Simulation summary

InAsF₆ [R3̄], positive charge carriers (holes) by HSE06 with spin–orbit coupling (remark: The holes are so heavy that they may hop rather than move in bands, which the calculation assumes) -> Seebeck coefficient at 600 K and a carrier concentration of 1e+18 cm⁻³ 840 μV K⁻¹, Seebeck coefficient at 600 K and a carrier concentration of 1e+19 cm⁻³ 642 μV K⁻¹, Seebeck coefficient at 600 K and a carrier concentration of 1e+20 cm⁻³ 443 μV K⁻¹, Seebeck coefficient at 600 K and a carrier concentration of 1e+21 cm⁻³ 243 μV K⁻¹
RhAlF₆ [R3̄], negative charge carriers (e⁻) by HSE06 with spin–orbit coupling -> Seebeck coefficient at 600 K and a carrier concentration of 1e+18 cm⁻³ -835 μV K⁻¹, Seebeck coefficient at 600 K and a carrier concentration of 1e+19 cm⁻³ -636 μV K⁻¹, Seebeck coefficient at 600 K and a carrier concentration of 1e+20 cm⁻³ -438 μV K⁻¹, Seebeck coefficient at 600 K and a carrier concentration of 1e+21 cm⁻³ -240 μV K⁻¹
Ag₂Si₂O₅ [Pbcn], positive charge carriers (holes) by r2SCAN with spin–orbit coupling -> Seebeck coefficient at 600 K and a carrier concentration of 1e+18 cm⁻³ 780 μV K⁻¹, Seebeck coefficient at 600 K and a carrier concentration of 1e+19 cm⁻³ 582 μV K⁻¹, Seebeck coefficient at 600 K and a carrier concentration of 1e+20 cm⁻³ 384 μV K⁻¹, Seebeck coefficient at 600 K and a carrier concentration of 1e+21 cm⁻³ 187 μV K⁻¹
AlLiNa₂H₆ [Fm3̄m], negative charge carriers (e⁻) by HSE06 with spin–orbit coupling -> Seebeck coefficient at 600 K and a carrier concentration of 1e+18 cm⁻³ -667 μV K⁻¹, Seebeck coefficient at 600 K and a carrier concentration of 1e+19 cm⁻³ -470 μV K⁻¹, Seebeck coefficient at 600 K and a carrier concentration of 1e+20 cm⁻³ -278 μV K⁻¹, Seebeck coefficient at 600 K and a carrier concentration of 1e+21 cm⁻³ -119 μV K⁻¹